DFT results

Si₂H₆* → SiH₃SiH₂* + H* on Co/Si-terminated CoSi(100) with 2.6 acac per nm², 1.56 nm² cell, acac: acetylacetonate by RPBE//rev-vdW-DF2 (remark: not checked against measurements; the surface itself rearranges; the layer rearranges into a higher form than its reference, and a lower one may exist; it may split as it lands) → ΔE_rxn (species adsorbed separately) -0.40 eV
aqueous etching of the B–O linkage of the cluster BF₂-OSi(OH)₃, modelling borosilicate glass, by two HF molecules, 3 further explicit waters, etchant at 1 mol/L, its parts already together, associative path by LC-ωPBE-D3(BJ)/SMD//B3LYP-D4 (remark: this method missed its lab check; the change with temperature is unreliable; rough, as its top isn't a saddle) → log10 of the Eyring rate constant per bond (s⁻¹) at 80 °C and 1 M preassociated etchant 0.8
amorphous phase of As₂Se₃, reaction As-Se + HF → As-F + H-Se of one molecule with one As-Se bond, at one 2.43 Å bond picked for a low product, with the attacked As bonded to 3 Se, and the leaving Se to 2 As at an angle of 88° to the bond by r2SCAN+rVV10 (remark: this method missed its lab check on reaction energies; a learned potential made the glass) → Gibbs free energy of reaction at 25 °C with each gas at 1 bar 0.38 eV, Gibbs free energy of reaction at 400 °C with each gas at 1 bar 0.89 eV, Gibbs free energy of reaction at 900 °C with each gas at 1 bar 1.52 eV
[Sb(C₂H₄NO₂)₂(OH)(H₂O)] in water, pentagonal pyramidal, singlet, ligand bound by 2 amine N and 2 carboxyl O; ligand, in any protonation state: glycinate by B3LYP-D4/C-PCM with 12 explicit outer waters → mean coordination bond length ⟨Sb–N(amine)⟩ 2.360 Å, mean coordination bond length ⟨Sb–O(carboxyl)⟩ 2.425 Å, mean Sb–O(hydroxo) distance 2.015 Å, average Sb–O distance to the coordinated water molecules 2.725 Å, count of donated hydrogen bonds to outer-sphere water 5, count of accepted hydrogen bonds from outer-sphere water 6